Computed values

r2SCAN+rVV10 run on PbCdBr2I2 (C2/m) (remark: doubtful: it includes the strain energy of another functional's geometry) finished: ΔH_f = -1.1 eV per atom
HSE06 run on CsCaHClF (Pmmm) finished: crystallographic density D_x = 3.112 g cm⁻³, mean nearest-neighbor separation = 2.610 angstrom, mean bond length at the F site for 2-fold coordination = 2.259 angstrom, mean bond length at the Cl site for 2-fold coordination = 2.764 angstrom
HISS run on AgAl3 (P4/nmm), (100) surface, 10.1 Å film finished: DOS near E_F (about ±0.2 eV) = 0.351 states/eV per atom
PBEsol run on Rb2RhF6 (P-3m1), K at the Rb position, site fraction 1/6 finished: DOS near E_F (about ±0.4 eV) = 0.568 states/eV per atom, electron spin polarization in an energy window around E_F = -59.78 %, total spin moment m_s of the cell = 3 μ_B, maximum site-projected spin moment = 0.586 μ_B
HSE06 run on LaIrSn (P-62m), (10-10) face, slab thickness = 12.9 Å finished: DOS near E_F (about ±0.2 eV) = 0.597 states/eV per atom
PBEsol run on MoRuIrO6 (P3m1) (remark: without LO-TO splitting) finished: top zone-centre optical mode = 601 cm⁻¹
PBEsol run on FePd2Ni5 (I4/mmm) finished: transverse acoustic velocity v_T in polycrystalline form = 3.066 km s⁻¹, elastic-constant Debye temperature T_D = 450.7 K
r2SCAN run on Al2AsSb (Pm), Cd at the Al position (site 5 of 6), with 8.33% cadmium finished: unit-cell edge length a = 7.250 angstrom, cell parameter along the b axis = 4.181 angstrom, c lattice constant = 10.42 angstrom, average distance from the impurity site to the 4 nearest atoms = 2.732 angstrom, ΔV_atom/V_atom = 0.856 %
HSE06 run on Cu2ZnSnSe4 (CZTSe) (I-42m), Si at the Sn position, site fraction 1/4 (remark: doubtful: it includes the strain energy of another functional's geometry) finished: substitution energy E_sub = -0.1 eV
PBEsol run on TiMnIrZn (F-43m), (110) face, slab thickness = 4.2 Å (remark: doubtful) finished: surface energy γ = 2.0 J/m²
PBEsol run on Hg4SrZn3O8 (R-3m) (remark: doubtful) finished: ε_∞ (isotropic average) = 6.030, directionally averaged long-wavelength refractive index = 2.456
r2SCAN+D3(BJ) run on In3GaSe3S (Pmc21), 2D sheet, 1L nanosheet (remark: doubtful) finished: ionization potential = 6.3 eV
PBEsol run on Cu2FeAlO4 (P-3m1), (11-20) face, slab thickness = 5.6 Å (remark: doubtful) finished: ionization potential = 4.6 eV
PBEsol run on BaIrIn2 (Cmcm), (110) surface, 12.3 Å film finished: surface energy γ = 1.0 J/m²
r2SCAN run on LaPt4Ga6 (P-6m2) finished: average volume per atom = 17 Å^3/atom
MACE-MPA-0 (machine-learned potential) run on Mn2Ru4SbAs (P4/mmm) finished: energy of mixing ΔE_mix (reference states: MnRu2Sb and MnRu2As, both in space group Fm-3m) = 4.249 meV/atom